crystal  case  functional  remark  result
InGaZnO4 (amorphous)  Ga atom (bonded to 4 O; 3.01 Å from the defect) at an O vacancy (charge +2; the missing O was bonded to 2 Ga and 1 Zn; nearest metals Ga at 2.3 Å, Zn at 2.6 Å, Ga at 3.0 Å, Ga at 3.4 Å and Zn at 3.4 Å)  LAK on r2SCAN geometries  such values missed their lab check; a learned potential made the glass; the sign means little, as η is near 1  ⁷¹Ga QCC (C_Q) 16.0 MHz
methylated a-SiO2 (SiOCH model) with 2.8 Si-CH3 and 1.4 OH per nm²  reaction O-H* + Si2H6 → O-SiH2(SiH3)* + H2, cell footprint 1.45 nm²  HSE06-D3(BJ)//r2SCAN+rVV10  r2SCAN+rVV10 missed its lab check on barriers; one patch of a glass that a learned potential made; the slab may have a lower form  activation barrier relative to the adsorbed state 1.66 eV; transition-state energy referenced to the reactants at infinite separation 1.09 eV